Calculated properties

Q: What does r²SCAN ΔSCF on r²SCAN+rVV10 geometries give for a surface Ti atom (bonded to 5 N, and to C of the adsorbate; 0.1 Å below the adsorbate-free surface's top heavy atom; one of 2 alike) beside intact adsorbed BMe3 on clean TiN(100) (adsorption density 0.86 nm⁻²) (remark: its lab check passed, but had no case like this; its calibration, in a metal, may not carry over)?
A: The core-level Ti 2p3/2 binding energy (from the Fermi level, calibrated to one measured line) is 454.78 eV.